Calculated properties

Calculations on MoOBr4 in P-1 with rev-vdW-DF2 (remark: has imaginary modes) yield a nearest Br–Mo separation of 2.448 angstrom, a nearest Br–O separation of 3.204 angstrom and a nearest Mo–O separation of 1.668 angstrom.